Computed values

GaInO4Zn [P2/m], substitutional P impurity at the O site (P_O), Ga and Zn ordered in rows, charge +1, on the O site with 2 Ga at 1.90 Å and 2 Zn at 1.99 to 2.34 Å, atom: Ga with 4 O at 1.87 to 2.31 Å and 1 P at 2.28 Å, 2.3 Å from the defect by HSE06 ΔSCF on r2SCAN geometries (remark: such values missed their lab check, which had only other elements) => Ga 2p core-level shift (CLS) referenced to the ideal bulk crystal -0.08 eV